Within r2SCAN+DMFT at 600 K with no U on the anions, paramagnetic, from the conductivity under 0.5 eV, O3-NaTiO2 (double counting: following, bands: r2scan, kelvin: 600, wavelength: 633) is found to have a DMFT plasma energy from the partial conductivity sum rule with a cutoff of 0.5 eV of 2.84 eV.

Within r2SCAN+DMFT at 600 K with no U on the anions, paramagnetic, from the conductivity under 0.5 eV, Ni3In2SbO8 (R-3m) (double counting: following, bands: r2scan, kelvin: 600, wavelength: 5000) is found to have a DMFT plasma energy from the partial conductivity sum rule with a cutoff of 0.5 eV of 2.66 eV.

Within r2SCAN+DMFT at 600 K with a fixed double counting, paramagnetic, from the conductivity under 0.5 eV, FeCoSi2 (P21/m) is found to have a DMFT plasma energy from the partial conductivity sum rule with a cutoff of 0.5 eV of 2.44 eV.

ErCoSb (F-43m) (double counting: fixed, bands: r2scan, kelvin: 600, wavelength: 5000) was studied in r2SCAN+DMFT at 600 K with no U on the anions and a fixed double counting, paramagnetic, from the conductivity under 0.5 eV, where its DMFT plasma energy from the partial conductivity sum rule with a cutoff of 0.5 eV equals 3.33 eV.

Within r2SCAN+DMFT at 600 K with no U on the anions, paramagnetic, from the conductivity under 0.5 eV, MgTi2N3 (Immm) (double counting: following, bands: r2scan, kelvin: 600, wavelength: 633) is found to have a DMFT plasma energy from the partial conductivity sum rule with a cutoff of 0.5 eV of 4.40 eV.

Within r2SCAN+DMFT at 600 K with no U on the anions, paramagnetic, from the conductivity under 0.5 eV, Ba3LaTi4O12 (Im-3m) (double counting: following, bands: r2scan, kelvin: 600, wavelength: 5000) is found to have a DMFT plasma energy from the partial conductivity sum rule with a cutoff of 0.5 eV of 2.20 eV.

TiTaO4 (Cmmm) (double counting: following, bands: r2scan, kelvin: 600, wavelength: 5000) was studied in r2SCAN+DMFT at 600 K with no U on the anions, paramagnetic, from the conductivity under 0.5 eV, where its DMFT plasma energy from the partial conductivity sum rule with a cutoff of 0.5 eV equals 1.80 eV.

W2IrB6 (Cmcm) (double counting: fixed, kelvin: 600, wavelength: 633) was studied in r2SCAN+DMFT at 600 K with a fixed double counting, paramagnetic, from the conductivity under 0.5 eV, where its DMFT plasma energy from the partial conductivity sum rule with a cutoff of 0.5 eV equals 3.99 eV.

Within r2SCAN+DMFT at 600 K with no U on the anions and a fixed double counting, paramagnetic, from the conductivity under 0.5 eV, VWO4 (P-1) (double counting: fixed, bands: r2scan, kelvin: 600, wavelength: 633) (remark: as a metal, which may be false) is found to have a DMFT plasma energy from the partial conductivity sum rule with a cutoff of 0.5 eV of 0.88 eV.

Mg4Ni6Ge2AsO16 (C2/m) was studied in r2SCAN+DMFT at 600 K with no U on the anions, paramagnetic, from the conductivity under 0.5 eV, where its DMFT plasma energy from the partial conductivity sum rule with a cutoff of 0.5 eV equals 1.87 eV.

Within r2SCAN+DMFT at 600 K with a U on the anions, paramagnetic, from the conductivity under 0.5 eV, NiVO3 (P-1) (double counting: following, bands: r2scan, kelvin: 600, wavelength: 633) (remark: as a metal, which may be false) is found to have a DMFT plasma energy from the partial conductivity sum rule with a cutoff of 0.5 eV of 0.43 eV.

Ni6SbO8 (Fm-3m) (double counting: following, bands: r2scan, kelvin: 600, wavelength: 5000) was studied in r2SCAN+DMFT at 600 K with no U on the anions, paramagnetic, from the conductivity under 0.5 eV, where its DMFT plasma energy from the partial conductivity sum rule with a cutoff of 0.5 eV equals 1.94 eV.

Within r2SCAN+DMFT at 600 K with no U on the anions, paramagnetic, from the conductivity under 0.5 eV, Ti2VN3 (P-3m1) (double counting: following, bands: r2scan, kelvin: 600, wavelength: 633) is found to have a DMFT plasma energy from the partial conductivity sum rule with a cutoff of 0.5 eV of 4.96 eV.

Within r2SCAN+DMFT at 600 K with no U on the anions, paramagnetic, from the conductivity under 0.5 eV, Nb3V3O8 (Cm) (remark: as a metal, which may be false) is found to have a DMFT plasma energy from the partial conductivity sum rule with a cutoff of 0.5 eV of 1.42 eV.

Within r2SCAN+DMFT at 600 K with no U on the anions, paramagnetic, from the conductivity under 0.5 eV, MgMo2O4 (Fd-3m) (double counting: following, bands: r2scan, kelvin: 600, wavelength: 633) (remark: as a metal, which may be false) is found to have a DMFT plasma energy from the partial conductivity sum rule with a cutoff of 0.5 eV of 3.47 eV.

YFeB4 (Pbam) (double counting: fixed, bands: r2scan, kelvin: 600, wavelength: 5000) was studied in r2SCAN+DMFT at 600 K with a fixed double counting, paramagnetic, from the conductivity under 0.5 eV, where its DMFT plasma energy from the partial conductivity sum rule with a cutoff of 0.5 eV equals 3.21 eV.

Within r2SCAN+DMFT at 600 K with no U on the anions and a fixed double counting, paramagnetic, from the conductivity under 0.5 eV, KCoAs (P4/nmm) (double counting: fixed, bands: r2scan, kelvin: 600, wavelength: 5000) is found to have a DMFT plasma energy from the partial conductivity sum rule with a cutoff of 0.5 eV of 2.86 eV.

ZrMoN2 (Pnma) was studied in r2SCAN+DMFT at 600 K with no U on the anions, paramagnetic, from the conductivity under 0.5 eV, where its DMFT plasma energy from the partial conductivity sum rule with a cutoff of 0.5 eV equals 3.79 eV.

Within r2SCAN+DMFT at 600 K with a fixed double counting, paramagnetic, from the conductivity under 0.5 eV, FeSi2 (P4/mmm) (double counting: fixed, bands: r2scan, kelvin: 600, wavelength: 5000) is found to have a DMFT plasma energy from the partial conductivity sum rule with a cutoff of 0.5 eV of 3.01 eV.